According to MACE-MPA-0 (machine-learned potential), the (110) surface of AuNiSb [F-43m] (8.5 Å film) has a surface energy of 0.7 J/m2.